Simulation summary

BEEF-vdW run on Ba2PtH4 (space group I4/mmm) (remark: doubtful) finished: reciprocal of the direction-averaged inverse hole effective mass = 1.146 mₑ
r2SCAN+rVV10 run on Y2AlInBr8 (space group P-1) finished: reciprocal of the direction-averaged inverse hole effective mass = 0.633 mₑ
DFT-LDA run on MgZn2S2Te (space group P3m1) finished: reciprocal of the direction-averaged inverse hole effective mass = 0.250 mₑ
GGA-PBEsol run on MgV2S5O (space group Cm) finished: reciprocal of the direction-averaged inverse hole effective mass = 0.929 mₑ, Hill shear modulus = 11.08 GPa, polycrystalline Young's modulus (Hill) = 29.92 GPa, max. Γ phonon freq. (computed cell) = 572.0 cm⁻¹, Hill-averaged Poisson ratio = 0.350, longitudinal sound velocity v_l (polycrystalline) = 4.044 km/s
rVV10 run on Lu2BrClI4 (space group Pm) (remark: doubtful) finished: reciprocal of the direction-averaged inverse hole effective mass = 0.568 mₑ
GGA-PBEsol run on K4Pd2Te3Se (space group Cm) (remark: doubtful) finished: reciprocal of the direction-averaged inverse hole effective mass = 0.486 mₑ
r²SCAN run on Cs6H4IBr (space group C2/m) (remark: doubtful) finished: reciprocal of the direction-averaged inverse hole effective mass = 1.531 mₑ
r²SCAN run on La5LiS8 (space group I-4) (remark: doubtful) finished: reciprocal of the direction-averaged inverse hole effective mass = 1.006 mₑ